{"compound": "monoclinic Br4 Ga1 In3", "space_group": "Pm", "method": "r2SCAN+rVV10", "formation enthalpy [eV/atom]": -0.68}
{"compound": "rhombohedral Ag2 Mn1 O3", "space_group": "R3̄m", "method": "r2SCAN+U", "formation enthalpy [eV/atom]": -0.88}
{"compound": "monoclinic Cs3 O18 Sb5 Zn4", "space_group": "C2/m", "method": "r2SCAN+rVV10", "formation enthalpy [eV/atom]": -1.68}
{"compound": "tetragonal Ca3 Sn2", "space_group": "P4/mbm", "method": "r2SCAN meta-GGA", "formation enthalpy [eV/atom]": -0.70}